Simulation summary

Ir₂AlO₆ (#150); HSE06; theoretical Eg 0.00 eV
RhInSbO₆ (#163); HSE06; theoretical Eg 0.96 eV
beta-CuI (#164); HSE06; theoretical Eg 2.95 eV; vs experiment: CuI (F-43m): band gap = 3.1 eV (approximate value)
HfIrPt2 (P4/mmm); r2SCAN; theoretical Eg 0.00 eV
LuCsP₂Se₇ (#5); HSE06; theoretical Eg 2.20 eV
VNpKBr₆ (#163); r2SCAN+U+rVV10; theoretical Eg 1.91 eV
V₈Ge₂C₃N₃ (#164); r2SCAN; theoretical Eg 0.00 eV
RbBrO₃ (#160); HSE06; theoretical Eg 5.41 eV